Computed values

| crystal | space group | case | theory | remark | result |
|---|---|---|---|---|---|
| Sr3Ag2 | R-3 | r2SCAN structure | r²SCAN+SOC + Boltzmann transport with a constant relaxation time | the same calculation in r2SCAN missed its lab check on Hall coefficients for a constant mean free path | ordinary weak-field Hall coefficient at 295 K (negative if electron-like) (field along a) -4.80 ×10⁻¹⁰ m³/C; ordinary weak-field Hall coefficient at 295 K (negative if electron-like) (field along c) -2.43 ×10⁻¹⁰ m³/C; ordinary weak-field Hall coefficient at 295 K (negative if electron-like) (averaged over directions) -4.01 ×10⁻¹⁰ m³/C |
| gaseous SiMe2(NCO)⁺ | - | singlet, cation of: (isocyanato)dimethylsilicon | ωB97X-D3(BJ) | - | Si-C distance (center to ligand) 1.818 Å; Si-N distance 1.633 Å; C-Si-C angle 124 degrees; smallest C-Si-N angle 117 degrees; largest C-Si-N angle 119 degrees |
| the gas-phase dissociative ionization e⁻ + GeH(OMe)2 → Ge(OMe)2 + H⁺ + 2 e⁻ | - | - | PBE0-D3(BJ)//ωB97X-D3(BJ) | not checked against measurements | thermochemical threshold energy at 0 K 14.74 eV |
| amorphous In-Ga-Zn oxide (In:Ga:Zn = 1:1:4) | - | O atom (bonded to 1 Ga and 2 Zn; 3.73 Å from the defect) at an O vacancy (charge 0; the missing O was bonded to 1 In, 1 Ga and 1 Zn; nearest metals Ga at 1.4 Å, Zn at 1.5 Å, In at 2.8 Å, Ga at 3.3 Å and Zn at 3.5 Å) | DFT-r2SCAN | not checked against measurements; a learned potential made the glass; with the core hole its sign may differ | initial-state O 1s binding-energy shift (relative to its element's mean in the defect-free film) -0.66 eV; initial-state O 1s binding-energy shift (relative to the same atom without the defect) -0.07 eV |
| fragmentation of an isolated W(CO)<sub>5</sub>(NH<sub>3</sub>) molecule into W(CO)<sub>5</sub>⁻ and NH<sub>3</sub> upon electron attachment | - | - | r²SCAN-D4//ωB97X-D3(BJ) | not checked against measurements | thermochemical threshold energy at 0 K -0.94 eV |
| ferroelectric LiNbO<sub>3</sub> | - | point defect Ru<sub>Nb</sub> | DFT-HSE06 | a further charge may be stable | highest stable charge 3 e; lowest stable charge -3 e |
| the gas-phase dissociative ionization e⁻ + ZnMe(nPr) → ZnMe + nPr⁺ (rearranged) + 2 e⁻ | - | - | B2GP-PLYP-D3(BJ)//ωB97X-D3(BJ) | not checked against measurements | thermochemical threshold energy at 0 K 10.04 eV |
| GaN (wurtzite), Er content 25% of cation sites | - | single-domain, fully relaxed Ga<sub>36</sub>Er<sub>12</sub>N<sub>48</sub> supercell, one special quasi-random structure | DFT-PBEsol | not checked against measurements | piezoelectric constant e33 1.56 C/m²; piezoelectric constant e31 -0.58 C/m²; piezoelectric constant e15 -0.30 C/m²; piezoelectric constant e31,f of a clamped film -1.32 C/m² |